BaCdBiSb in I4/mmm
functional: r²SCAN
bulk modulus K: 36 GPa

Ca2EuAlO5 in P4mm
functional: r²SCAN
bulk modulus K: 150 GPa

RuOsVO6 in P42nm
functional: r²SCAN
bulk modulus K: 266 GPa

TiFeP in Pnma
functional: PBE
bulk modulus K: 217 GPa

CsRb2As in Fm-3m
functional: r2SCAN+rVV10
bulk modulus K: 16 GPa

Cr2MnSi6 in Fmmm
functional: r²SCAN
bulk modulus K: 207 GPa

Ti6Si2B in P-62m
functional: PBE
bulk modulus K: 150 GPa

ZrGa in I41/amd
functional: PBE
bulk modulus K: 115 GPa

CsRbNb2O6 in C2/m
functional: r²SCAN
bulk modulus K: 65 GPa

BeAl2GeO6 in Pmn21
functional: r²SCAN
bulk modulus K: 222 GPa

NdHg in Pm-3m
functional: r²SCAN
bulk modulus K: 62 GPa

LiTa2MoH6 in C2/m
functional: r²SCAN
bulk modulus K: 147 GPa

TlCuHfTe3 in Cmmm
functional: r2SCAN+rVV10
bulk modulus K: 38 GPa

LuAu2Sn in Fm-3m
functional: r²SCAN
bulk modulus K: 105 GPa

TiNi2Rh in P4/mmm
functional: r²SCAN
bulk modulus K: 220 GPa

Cs3RbO2 in P-3m1
functional: r2SCAN+rVV10
bulk modulus K: 12 GPa